Relaxed structures from a DFT study of these cases:
- F on N's site with added H near the interface of Si3N4 on the polar faces of GaN
- F on N's site near the interface of Si3N4 on the polar faces of GaN

They can include metastable forms and reference structures, such as a clean host or a free molecule. Learned potentials proposed many of the starting structures, and made any amorphous part.

A periodic cell (FGa75H21N145Si50), relaxed in r2SCAN:
292
Lattice="11.4786 0 0 -0.4415 11.4701 0 -0.2932 -0.2245 23.9293" pbc="T T T"
H 7.267 10.349 0.009
N 10.163 1.231 0.444
N 0.031 6.629 0.553
N 9.185 4.404 0.685
N 6.144 4.968 0.741
N 1.685 0.426 0.839
N 7 1.965 0.79
N 3.841 2.715 0.832
N 0.758 3.561 0.837
N 3.03 5.767 0.824
N 2.155 8.852 0.817
N 10.541 9.633 0.793
N 4.307 11.103 0.768
N 8.314 7.35 0.918
N 5.264 8.077 0.87
N 7.427 10.416 1.002
Ga 8.743 2.5 1.252
Ga 4.74 6.228 1.331
Ga 9.243 10.977 1.326
Ga 6.534 0.277 1.447
Ga 0.404 1.675 1.361
Ga 5.694 3.165 1.399
Ga 10.951 4.874 1.423
Ga 1.783 7.028 1.374
Ga 10.139 7.84 1.363
Ga 3.901 9.353 1.441
Ga 0.843 10.18 1.4
Ga 3.37 0.905 1.45
Ga 2.577 4.08 1.457
Ga 7.848 5.56 1.459
Ga 7.019 8.624 1.509
N 0.357 1.734 3.335
N 8.802 2.511 3.27
N 10.968 4.838 3.344
N 4.808 6.26 3.285
N 10.099 7.851 3.323
N 9.227 10.936 3.3
N 6.543 0.199 3.394
N 3.475 0.944 3.398
N 5.653 3.249 3.361
N 2.563 3.989 3.397
N 7.872 5.558 3.38
N 1.705 7.092 3.365
N 7.004 8.619 3.434
N 3.912 9.379 3.365
N 0.831 10.114 3.373
Ga 5.225 8.055 3.778
Ga 1.685 0.448 3.995
Ga 10.093 1.238 3.999
Ga 7.02 1.998 3.957
Ga 3.897 2.728 4.027
Ga 0.794 3.503 3.998
Ga 9.21 4.277 3.989
Ga 6.101 5.019 3.99
Ga 3.018 5.785 3.984
Ga -0.051 6.61 4.028
Ga 8.342 7.344 4.045
Ga 10.541 9.649 3.99
Ga 7.463 10.438 4.024
Ga 4.356 11.166 4.049
Ga 2.147 8.864 4.055
F 4.485 7.588 5.48
N 7.02 2.01 5.925
N 9.197 4.308 5.939
N 6.103 5.025 5.941
N 10.555 9.656 5.947
N 1.69 0.459 5.967
N 10.094 1.24 5.959
N 3.893 2.742 5.98
N 0.765 3.491 5.952
N 2.928 5.703 5.96
N -0.079 6.608 5.972
N 8.272 7.404 5.977
N 2.219 8.897 6.005
N 7.5 10.475 5.957
N 4.361 11.213 5.985
Ga 6.587 0.231 6.595
Ga 3.445 0.965 6.627
Ga 0.369 1.719 6.632
Ga 8.771 2.515 6.589
Ga 5.674 3.219 6.591
Ga 2.513 3.957 6.618
Ga 10.97 4.807 6.594
Ga 7.865 5.601 6.568
Ga 1.716 7.104 6.596
Ga 10.061 7.902 6.606
Ga 6.806 8.732 6.607
Ga 0.851 10.141 6.63
Ga 9.239 10.923 6.619
Ga 4.674 6.046 6.656
Ga 4.084 9.405 6.651
N 8.764 2.509 8.542
N 5.667 3.248 8.543
N 10.994 4.798 8.547
N 7.877 5.58 8.505
N 4.781 6.295 8.542
N 1.721 7.095 8.54
N 6.557 0.208 8.563
N 3.451 0.971 8.584
N 0.394 1.731 8.606
N 2.571 4.013 8.575
N 10.114 7.914 8.556
N 7.027 8.651 8.58
N 3.9 9.368 8.589
N 0.825 10.154 8.603
N 9.228 10.923 8.581
Ga 9.205 4.314 9.131
Ga -0.053 6.611 9.14
Ga 8.342 7.371 9.131
Ga 5.259 8.102 9.142
Ga 10.091 1.237 9.205
Ga 6.999 1.989 9.193
Ga 3.899 2.752 9.228
Ga 6.141 5.021 9.171
Ga 2.993 5.801 9.216
Ga 2.141 8.866 9.227
Ga 7.46 10.416 9.207
Ga 4.331 11.156 9.192
Ga 1.713 0.446 9.294
Ga 0.826 3.515 9.257
Ga 10.553 9.688 9.29
N 8.355 7.378 11.05
N 10.068 1.25 11.145
N 9.2 4.347 11.056
N 6.144 4.991 11.114
N -0.054 6.64 11.061
N 5.251 8.043 11.082
N 4.285 11.102 11.126
N 6.998 1.97 11.161
N 3.901 2.761 11.181
N 3.008 5.804 11.153
N 2.15 8.836 11.188
N 7.438 10.407 11.176
N 1.725 0.435 11.278
N 0.828 3.532 11.252
N 10.561 9.749 11.327
Ga 6.484 0.163 11.726
Ga 8.779 2.571 11.704
Ga 10.962 4.876 11.659
Ga 7.877 5.63 11.725
Ga 4.8 6.257 11.713
Ga 10.099 7.904 11.739
Ga 7.006 8.592 11.703
Ga 3.939 9.284 11.75
Ga 5.672 3.223 11.784
Ga 1.678 7.057 11.823
Ga 3.497 0.969 11.876
Ga 0.354 1.715 11.864
Ga 2.605 4.054 11.932
Ga 9.135 11.007 11.881
Ga 0.935 10.108 12.016
H 0.209 1.519 13.401
H 3.779 1.13 13.458
N 6.106 -0.007 13.555
N 8.949 2.953 13.557
N 10.797 5.202 13.592
N 8.085 5.777 13.641
N 5.017 6.102 13.607
N 10.004 7.822 13.637
N 6.989 8.283 13.596
N 1.408 7.125 13.746
N 4.065 8.68 13.747
N 2.957 4.274 13.803
N 9.031 -0.005 13.943
N 5.585 3.136 13.87
H -0.011 4.536 14.006
N 1.574 9.813 13.965
H 6.557 3.383 14.094
Si 9.154 4.574 14.089
H 4.269 9.618 14.126
Si 8.406 7.421 14.152
Si 5.502 7.61 14.197
Si -0.212 6.837 14.271
Si 4.563 4.648 14.36
H 0.451 2.656 14.453
Si 2.391 8.334 14.485
H 9.328 10.967 14.492
Si 5.597 1.325 14.578
Si 6.964 11.172 14.624
Si 8.837 1.714 14.717
N 0.556 3.396 15.153
N 7.257 1.372 15.285
Si 2.179 3.901 15.269
Si 0.899 10.593 15.257
N 1.523 0.801 15.507
N 10.674 10.638 15.683
N 3.371 2.732 15.85
N 9.209 4.326 15.755
N 4.657 0.449 15.908
N 10.1 1.833 15.915
N 5.699 7.643 15.909
N 8.475 7.857 15.86
N 6.593 10.168 15.93
N -0.38 6.786 16.02
N 4.715 4.827 16.09
Si 10.619 3.456 16.176
N 2.809 8.036 16.174
Si -0.1 0.799 16.285
Si 3.022 1.17 16.281
H 9.053 5.116 16.368
N 1.958 5.25 16.399
Si 7.043 8.582 16.443
Si 9.811 7.581 16.901
Si 4.381 7.921 16.904
N 1.295 10.024 16.9
Si 5.274 10.856 16.92
Si 4.542 3.335 16.982
H 6.426 2.054 17.06
Si 3.453 5.388 17.203
Si 0.507 5.748 17.156
Si -0.358 10.192 17.303
N 4.254 9.569 17.536
N 11.081 4.203 17.616
Si 2.516 9.161 17.606
N 5.7 2.352 17.718
H 6.816 6.041 17.836
N 2.591 1.347 17.928
N 10.31 8.91 17.945
N -0.14 0.31 18.008
N 9.403 6.43 18.091
N 4.069 6.691 18.104
N 6.862 0.112 18.172
N 3.499 3.996 18.199
N 7.093 8.758 18.155
H 2.043 0.607 18.34
H 8.755 2.129 18.64
N 0.612 6.74 18.595
Si 7.931 5.983 18.793
Si 2.67 2.726 18.934
Si 7.379 10.352 18.881
Si 5.921 1.265 19.147
N 9.647 2.197 19.124
Si 10.067 3.878 19.052
N 8.359 4.416 19.327
N 2.112 8.843 19.34
Si 10.367 0.677 19.423
Si 10.571 6.504 19.375
N 8.984 10.663 19.508
Si 10.117 9.289 19.649
Si 6.509 8.116 19.721
Si 4.282 6.269 19.826
N 4.981 -0.073 19.947
Si 1.611 7.261 19.948
N 1.298 3.021 19.966
N 3.813 2.295 20.117
N 10.929 4.97 20.079
N 5.436 4.893 20.164
N 7.505 6.851 20.248
N 2.571 5.853 20.278
N 9.906 7.763 20.322
N 4.901 7.915 20.276
N 6.644 9.746 20.317
N 6.404 2.463 20.365
Si 7.123 4.024 20.428
N 2.145 0.313 20.508
Si 1.126 4.647 20.616
N -0.023 9.882 20.604
Si 1.722 10.058 20.586
Si 4.9 3.36 20.748
Si 3.779 0.736 20.788
Si 4.785 9.73 20.801
N 10.992 0.929 21.138
Si 1.133 1.592 21.055
H -0.383 10.695 21.12
Si 8.699 7.365 21.472
H 0.169 8.227 21.528
N 0.711 7.363 21.571
N 3.143 9.873 21.677
Si 7.266 10.087 21.914
N 8.367 0.278 22.147
N 7.376 4.288 22.164
N 0.773 4.824 22.325
N 8.208 8.739 22.322
N 4.522 3.633 22.406
N 9.551 6.021 22.367
N 5.535 10.143 22.403
H 7.567 0.818 22.497
N 4.083 0.94 22.464
Si 9.807 1.252 22.501
N 1.678 2.297 22.538
N 10.124 3.027 22.521
H 5.512 6.111 22.555
Si -0.158 6.234 22.657
Si 8.976 4.389 22.836
Si 5.803 4.709 22.924
Si 4.058 10.832 22.95
Si 3.432 2.404 23.04
Si 0.382 3.346 23.045
H 1.895 8.616 23.723
H 10.183 9.393 23.701
H 7.985 7.265 23.834
H 5.016 7.924 23.779

A periodic cell (FGa75H21N145Si50, charge +1, net moment 1 μB), relaxed in r2SCAN:
292
Lattice="11.4786 0 0 -0.4415 11.4701 0 -0.2932 -0.2245 23.9293" pbc="T T T"
H 7.236 10.357 0.013
N 10.159 1.236 0.441
N 0.033 6.627 0.543
N 9.183 4.402 0.684
N 1.682 0.435 0.839
N 6.991 1.969 0.803
N 3.836 2.717 0.834
N 0.76 3.567 0.834
N 6.133 4.98 0.758
N 2.156 8.856 0.815
N 10.534 9.636 0.776
N 4.302 11.101 0.776
N 3.052 5.775 0.867
N 8.312 7.347 0.916
N 5.264 8.082 0.895
N 7.419 10.421 1.004
Ga 8.739 2.5 1.242
Ga 10.141 7.838 1.335
Ga 9.236 10.983 1.304
Ga 6.522 0.281 1.446
Ga 3.368 0.909 1.444
Ga 0.4 1.683 1.35
Ga 5.686 3.172 1.4
Ga 10.948 4.873 1.413
Ga 4.752 6.248 1.377
Ga 1.778 7.029 1.355
Ga 0.833 10.187 1.371
Ga 2.577 4.08 1.456
Ga 7.846 5.554 1.452
Ga 7.023 8.627 1.506
Ga 3.899 9.354 1.452
N 0.354 1.743 3.331
N 8.793 2.506 3.267
N 10.964 4.833 3.337
N 1.692 7.09 3.346
N 10.107 7.848 3.304
N 9.222 10.941 3.29
N 6.529 0.195 3.405
N 3.468 0.952 3.399
N 5.648 3.26 3.364
N 2.566 4.002 3.4
N 7.87 5.549 3.377
N 4.81 6.307 3.383
N 7.017 8.618 3.434
N 3.897 9.374 3.391
N 0.812 10.125 3.353
Ga 5.234 8.09 3.835
Ga 1.676 0.455 3.979
Ga 10.092 1.244 3.984
Ga 7.012 2 3.954
Ga 3.895 2.738 4.023
Ga 0.799 3.509 3.993
Ga 9.21 4.266 3.98
Ga 6.107 5.018 4.023
Ga 3.01 5.8 3.982
Ga -0.053 6.598 4.009
Ga 8.358 7.327 3.991
Ga 2.109 8.859 3.999
Ga 10.528 9.649 3.964
Ga 7.464 10.441 3.991
Ga 4.338 11.173 4.047
F 5.375 8.693 5.772
N 10.098 1.241 5.949
N 7.01 1.978 5.927
N 0.798 3.506 5.949
N 9.211 4.281 5.932
N 2.994 5.779 5.942
N 8.349 7.336 5.94
N 10.522 9.646 5.929
N 1.681 0.457 5.958
N 3.894 2.756 5.975
N 6.121 4.993 5.959
N -0.059 6.58 5.957
N 2.12 8.871 5.955
N 7.491 10.451 5.95
N 4.325 11.209 5.997
Ga 6.563 0.215 6.605
Ga 3.423 1.006 6.629
Ga 0.375 1.738 6.628
Ga 8.761 2.498 6.587
Ga 5.671 3.216 6.601
Ga 2.555 4.009 6.61
Ga 10.976 4.785 6.593
Ga 7.873 5.542 6.571
Ga 4.761 6.217 6.629
Ga 1.719 7.072 6.602
Ga 10.131 7.87 6.602
Ga 7.218 8.698 6.632
Ga 0.782 10.162 6.622
Ga 9.247 10.947 6.614
Ga 3.741 9.533 6.674
N 8.757 2.491 8.538
N 5.663 3.221 8.548
N 10.99 4.785 8.542
N 7.875 5.558 8.502
N 1.716 7.082 8.538
N 10.104 7.899 8.547
N 6.993 8.622 8.512
N 3.892 9.353 8.549
N 6.547 0.186 8.56
N 3.441 0.961 8.58
N 0.385 1.72 8.597
N 2.568 4.006 8.564
N 4.777 6.249 8.578
N 0.816 10.14 8.588
N 9.214 10.905 8.571
Ga 9.206 4.293 9.135
Ga -0.058 6.592 9.146
Ga 8.339 7.333 9.137
Ga 5.226 8.053 9.127
Ga 10.084 1.226 9.207
Ga 6.995 1.973 9.199
Ga 3.893 2.746 9.234
Ga 6.133 4.992 9.179
Ga 2.995 5.782 9.222
Ga 2.119 8.846 9.243
Ga 7.445 10.407 9.21
Ga 4.322 11.152 9.199
Ga 1.701 0.437 9.294
Ga 0.826 3.505 9.255
Ga 10.543 9.675 9.297
N 8.342 7.37 11.039
N 10.06 1.236 11.141
N 9.197 4.335 11.054
N 6.143 4.971 11.121
N -0.062 6.629 11.06
N 5.244 8.04 11.06
N 4.276 11.086 11.121
N 6.992 1.953 11.161
N 3.894 2.748 11.181
N 0.824 3.519 11.246
N 2.998 5.793 11.157
N 2.146 8.825 11.184
N 7.428 10.388 11.162
N 1.712 0.418 11.265
N 10.552 9.736 11.319
Ga 6.475 0.151 11.729
Ga 8.773 2.56 11.707
Ga 10.959 4.861 11.664
Ga 7.87 5.614 11.73
Ga 4.795 6.242 11.708
Ga 10.091 7.891 11.74
Ga 6.994 8.579 11.708
Ga 5.665 3.205 11.793
Ga 1.671 7.042 11.829
Ga 3.934 9.272 11.759
Ga 3.48 0.956 11.879
Ga 0.348 1.703 11.862
Ga 2.6 4.042 11.939
Ga 9.127 10.995 11.886
Ga 0.928 10.098 12.023
H 0.208 1.504 13.397
H 3.723 1.097 13.451
N 6.104 -0.007 13.556
N 8.947 2.945 13.555
N 10.794 5.194 13.591
N 8.083 5.77 13.639
N 5.014 6.094 13.601
N 9.998 7.814 13.633
N 6.983 8.274 13.591
N 1.401 7.119 13.744
N 4.061 8.673 13.74
N 2.953 4.268 13.805
N 9.031 -0.019 13.933
N 5.582 3.122 13.873
H -0.014 4.529 14.012
N 1.568 9.807 13.958
H 6.554 3.375 14.092
Si 9.151 4.566 14.091
H 4.266 9.61 14.126
Si 8.402 7.414 14.155
Si 5.497 7.601 14.199
Si -0.218 6.83 14.272
Si 4.558 4.642 14.362
H 0.451 2.65 14.458
Si 2.385 8.328 14.486
H 9.33 10.955 14.487
Si 5.613 1.323 14.595
Si 6.965 11.161 14.623
Si 8.843 1.706 14.716
N 0.553 3.393 15.154
N 7.267 1.361 15.287
Si 2.177 3.896 15.274
Si 0.897 10.59 15.253
N 1.525 0.797 15.505
N 10.672 10.636 15.677
N 9.205 4.317 15.756
N 4.662 0.45 15.908
N 10.102 1.827 15.911
N 3.372 2.729 15.852
N 5.696 7.638 15.908
N 8.47 7.851 15.858
N 6.592 10.161 15.93
N -0.386 6.781 16.019
N 4.714 4.825 16.09
Si 10.617 3.451 16.179
N 2.808 8.034 16.17
Si -0.098 0.795 16.284
Si 3.023 1.167 16.282
H 9.043 5.106 16.369
N 1.956 5.247 16.399
Si 7.04 8.576 16.447
Si 9.807 7.576 16.901
Si 4.378 7.918 16.904
N 1.291 10.017 16.894
Si 5.275 10.853 16.923
Si 4.543 3.333 16.985
H 6.432 2.057 17.072
Si 3.45 5.385 17.205
Si 0.504 5.744 17.157
Si -0.362 10.187 17.299
N 4.251 9.567 17.533
N 11.078 4.201 17.618
Si 2.513 9.159 17.605
N 5.701 2.353 17.724
H 6.811 6.035 17.841
N 2.594 1.342 17.929
N 10.305 8.906 17.943
N -0.141 0.305 18.005
N 9.398 6.425 18.09
N 4.066 6.689 18.104
N 6.859 0.109 18.175
N 3.499 3.994 18.201
N 7.089 8.755 18.157
H 2.047 0.602 18.342
H 8.749 2.129 18.645
N 0.608 6.739 18.592
Si 7.928 5.981 18.797
Si 2.671 2.723 18.935
Si 7.376 10.349 18.883
N 9.645 2.195 19.122
Si 10.065 3.876 19.055
Si 5.921 1.263 19.153
N 8.358 4.415 19.337
N 2.111 8.842 19.339
Si 10.364 0.674 19.417
Si 10.568 6.502 19.374
N 8.982 10.661 19.507
Si 10.115 9.287 19.646
Si 6.504 8.114 19.722
Si 4.279 6.268 19.827
Si 1.609 7.26 19.944
N 4.981 -0.075 19.955
N 1.297 3.019 19.965
N 3.81 2.294 20.124
N 10.929 4.969 20.081
N 5.432 4.894 20.172
N 2.568 5.852 20.276
N 7.501 6.85 20.252
N 9.903 7.762 20.321
N 4.897 7.914 20.278
N 6.642 9.743 20.32
N 6.401 2.462 20.373
Si 7.118 4.026 20.434
N 2.144 0.311 20.51
Si 1.128 4.646 20.611
N -0.025 9.88 20.603
Si 1.72 10.056 20.586
Si 3.777 0.734 20.793
Si 4.897 3.359 20.753
Si 4.784 9.726 20.804
N 10.99 0.929 21.136
Si 1.132 1.59 21.052
H -0.386 10.693 21.118
Si 8.696 7.365 21.47
H 0.168 8.229 21.525
N 0.709 7.364 21.568
N 3.141 9.869 21.682
Si 7.265 10.084 21.916
N 8.366 0.277 22.145
N 7.366 4.294 22.175
N 0.778 4.825 22.324
N 8.208 8.737 22.329
N 4.517 3.634 22.414
N 9.548 6.021 22.367
N 5.534 10.139 22.411
H 7.559 0.824 22.468
N 4.08 0.937 22.471
Si 9.804 1.255 22.489
N 1.675 2.294 22.538
N 10.121 3.03 22.519
H 5.499 6.121 22.567
Si -0.161 6.232 22.643
Si 8.971 4.391 22.832
Si 5.79 4.719 22.931
Si 3.427 2.404 23.039
Si 0.381 3.348 23.038
Si 4.054 10.827 22.95
H 1.91 8.624 23.721
H 10.165 9.394 23.683
H 7.977 7.261 23.832
H 5.005 7.911 23.802

A periodic cell (FGa75H21N145Si50), relaxed in r2SCAN:
292
Lattice="11.4786 0 0 -0.4415 11.4701 0 -0.2932 -0.2245 23.9293" pbc="T T T"
N 10.189 1.246 0.429
N 0.072 6.636 0.538
N 9.209 4.409 0.682
N 1.714 0.44 0.838
N 7.009 1.985 0.798
N 3.859 2.718 0.845
N 0.789 3.579 0.833
N 6.149 4.997 0.776
N 10.577 9.645 0.766
N 4.326 11.086 0.796
N 3.106 5.793 0.904
N 8.353 7.343 0.884
N 5.298 8.091 0.885
N 2.219 8.866 0.865
N 7.454 10.454 0.971
Ga 8.758 2.508 1.245
Ga 0.431 1.688 1.35
Ga 10.173 7.848 1.327
Ga 9.272 10.989 1.296
Ga 6.546 0.292 1.448
Ga 5.709 3.188 1.413
Ga 10.975 4.884 1.416
Ga 1.818 7.039 1.379
Ga 0.877 10.189 1.386
Ga 3.398 0.904 1.461
Ga 2.611 4.096 1.468
Ga 7.871 5.566 1.455
Ga 4.795 6.297 1.469
Ga 7.06 8.642 1.452
Ga 3.974 9.333 1.553
N 0.38 1.753 3.327
N 8.813 2.512 3.264
N 10.986 4.84 3.336
N 10.163 7.851 3.283
N 7.137 8.653 3.332
N 9.269 10.963 3.268
N 6.548 0.209 3.396
N 3.495 0.95 3.414
N 5.668 3.275 3.376
N 2.592 4.013 3.41
N 7.895 5.553 3.373
N 1.728 7.097 3.369
N 0.851 10.13 3.358
N 4.864 6.384 3.453
N 3.984 9.34 3.483
Ga 1.696 0.458 3.985
Ga 10.114 1.25 3.982
Ga 7.028 2.005 3.952
Ga 3.915 2.741 4.026
Ga 0.819 3.518 3.989
Ga 9.227 4.274 3.976
Ga 6.12 5.049 4.019
Ga 3.063 5.821 3.989
Ga -0.021 6.607 4.016
Ga 8.405 7.346 3.97
Ga 2.16 8.87 4.03
Ga 10.556 9.654 3.952
Ga 7.504 10.449 3.958
Ga 4.367 11.153 4.057
Ga 5.449 8.146 4.205
N 10.084 1.225 5.947
N 7.004 1.973 5.925
N 0.768 3.489 5.945
N 9.202 4.27 5.928
N 8.387 7.325 5.912
N 10.49 9.653 5.912
N 7.468 10.447 5.911
N 1.673 0.466 5.964
N 3.895 2.745 5.983
N 6.113 5.008 5.97
N 2.948 5.719 5.953
N -0.062 6.578 5.962
N 2.022 8.907 5.977
N 4.326 11.175 6.008
Ga 6.917 8.595 6.333
F 4.362 7.841 6.447
Ga 6.567 0.187 6.589
Ga 3.42 0.995 6.632
Ga 0.35 1.725 6.625
Ga 8.758 2.49 6.579
Ga 5.68 3.199 6.6
Ga 2.51 3.966 6.607
Ga 10.963 4.79 6.584
Ga 7.887 5.569 6.551
Ga 1.705 7.081 6.6
Ga 10.1 7.879 6.585
Ga 0.722 10.176 6.62
Ga 9.191 10.913 6.594
Ga 4.672 5.992 6.709
Ga 3.637 9.565 6.727
N 6.93 8.605 8.385
N 8.742 2.492 8.533
N 10.978 4.785 8.538
N 7.862 5.556 8.489
N 1.703 7.087 8.543
N 10.084 7.903 8.537
N 6.524 0.187 8.551
N 3.42 0.969 8.586
N 0.362 1.719 8.6
N 5.652 3.219 8.55
N 2.548 4 8.568
N 4.763 6.225 8.598
N 3.838 9.394 8.606
N 0.78 10.152 8.595
N 9.182 10.899 8.557
Ga 9.191 4.298 9.121
Ga -0.082 6.599 9.131
Ga 8.286 7.366 9.064
Ga 5.201 8.07 9.089
Ga 7.403 10.356 9.133
Ga 10.058 1.214 9.192
Ga 6.985 1.962 9.19
Ga 3.878 2.748 9.232
Ga 6.135 4.986 9.187
Ga 2.967 5.78 9.231
Ga 4.303 11.167 9.212
Ga 1.68 0.44 9.295
Ga 0.803 3.501 9.251
Ga 2.082 8.857 9.253
Ga 10.51 9.675 9.28
N 9.184 4.336 11.045
N 8.318 7.376 10.995
N 5.222 8.037 11.041
N 10.043 1.234 11.132
N 6.133 4.97 11.125
N -0.078 6.63 11.052
N 7.404 10.377 11.121
N 4.26 11.097 11.135
N 6.98 1.95 11.156
N 3.882 2.751 11.183
N 0.809 3.518 11.247
N 2.981 5.793 11.163
N 2.119 8.828 11.195
N 1.699 0.423 11.276
N 10.532 9.737 11.311
Ga 6.468 0.144 11.715
Ga 8.76 2.561 11.695
Ga 10.944 4.864 11.651
Ga 7.863 5.625 11.707
Ga 4.783 6.246 11.698
Ga 10.065 7.891 11.713
Ga 6.974 8.576 11.682
Ga 3.916 9.273 11.739
Ga 5.657 3.204 11.787
Ga 1.652 7.045 11.825
Ga 9.099 10.988 11.848
Ga 3.469 0.961 11.885
Ga 0.326 1.702 11.859
Ga 2.586 4.042 11.937
Ga 0.904 10.1 12.021
H 0.181 1.512 13.396
N 6.101 -0.011 13.549
H 3.741 1.116 13.46
N 8.938 2.948 13.546
N 10.786 5.197 13.582
N 8.076 5.775 13.623
N 5.004 6.098 13.596
N 9.987 7.816 13.614
N 6.974 8.277 13.576
N 1.393 7.121 13.743
N 4.053 8.674 13.733
N 2.948 4.267 13.804
N 9.02 -0.015 13.922
N 5.576 3.125 13.869
H -0.02 4.534 14
N 1.561 9.809 13.959
H 6.549 3.376 14.086
Si 9.142 4.57 14.077
Si 8.393 7.418 14.14
H 4.258 9.613 14.11
Si 5.49 7.605 14.188
Si -0.229 6.834 14.259
H 0.445 2.658 14.45
Si 4.554 4.644 14.356
Si 2.378 8.33 14.48
H 9.323 10.958 14.464
Si 5.601 1.32 14.58
Si 6.96 11.164 14.616
Si 8.835 1.707 14.705
N 0.549 3.397 15.15
N 7.258 1.365 15.278
Si 2.174 3.897 15.272
Si 0.896 10.595 15.253
N 1.523 0.803 15.505
N 9.198 4.325 15.745
N 10.671 10.642 15.675
N 8.467 7.854 15.848
N 4.659 0.451 15.905
N 10.095 1.831 15.903
N 3.368 2.731 15.853
N 5.693 7.643 15.899
N 6.592 10.165 15.926
N -0.389 6.785 16.009
N 4.713 4.825 16.085
Si 10.609 3.456 16.17
N 2.805 8.037 16.167
Si -0.102 0.802 16.278
Si 3.023 1.169 16.283
H 9.041 5.115 16.357
N 1.957 5.248 16.398
Si 7.039 8.58 16.44
Si 9.805 7.581 16.893
Si 4.377 7.92 16.898
N 1.292 10.024 16.895
Si 5.276 10.857 16.92
Si 4.545 3.334 16.981
H 6.431 2.054 17.066
Si 0.503 5.749 17.147
Si 3.453 5.385 17.204
Si -0.362 10.195 17.296
N 4.252 9.57 17.528
N 11.074 4.205 17.608
Si 2.514 9.164 17.601
N 5.704 2.355 17.72
H 6.817 6.037 17.84
N 2.604 1.34 17.933
N 10.304 8.912 17.934
N -0.14 0.314 18
N 9.403 6.43 18.084
N 4.071 6.691 18.099
N 6.861 0.113 18.171
N 3.505 3.993 18.2
N 7.092 8.759 18.151
H 2.061 0.599 18.349
N 0.615 6.745 18.58
H 8.745 2.135 18.664
Si 7.935 5.984 18.796
Si 2.684 2.721 18.94
Si 7.381 10.353 18.878
N 9.651 2.2 19.121
Si 10.071 3.88 19.052
Si 5.924 1.27 19.154
N 8.366 4.421 19.34
N 2.118 8.845 19.335
Si 10.372 0.68 19.419
Si 10.578 6.505 19.365
N 8.988 10.666 19.501
Si 10.121 9.291 19.641
Si 6.513 8.118 19.72
Si 4.287 6.271 19.824
Si 1.616 7.263 19.937
N 4.989 -0.07 19.955
N 1.308 3.02 19.963
N 3.824 2.295 20.13
N 10.943 4.972 20.071
N 5.438 4.897 20.168
N 7.513 6.857 20.248
N 2.575 5.854 20.265
N 9.917 7.764 20.311
N 4.905 7.917 20.272
N 6.65 9.748 20.315
N 6.413 2.47 20.372
Si 7.127 4.035 20.443
N 2.157 0.313 20.515
Si 1.139 4.648 20.607
N -0.017 9.886 20.593
Si 1.73 10.058 20.587
Si 3.79 0.733 20.807
Si 4.908 3.364 20.762
Si 4.793 9.732 20.807
N 11.003 0.933 21.132
Si 1.144 1.593 21.056
H -0.377 10.7 21.108
Si 8.715 7.371 21.465
H 0.179 8.231 21.517
N 0.723 7.368 21.557
N 3.151 9.87 21.681
Si 7.278 10.09 21.911
N 8.379 0.288 22.135
N 7.378 4.305 22.18
N 0.798 4.83 22.317
N 8.232 8.75 22.308
N 4.534 3.634 22.422
N 9.572 6.027 22.36
N 5.545 10.143 22.404
H 7.574 0.834 22.465
N 4.093 0.931 22.484
Si 9.82 1.264 22.494
N 1.692 2.298 22.538
N 10.141 3.039 22.512
H 5.505 6.122 22.564
Si -0.136 6.239 22.647
Si 8.99 4.399 22.835
Si 0.401 3.355 23.041
Si 5.798 4.729 22.954
Si 4.066 10.817 22.971
Si 3.446 2.401 23.053
H 10.223 9.409 23.674
H 8.031 7.216 23.799
H 4.977 7.902 23.794
H 2.008 8.644 23.773
H 6.981 10.228 23.909
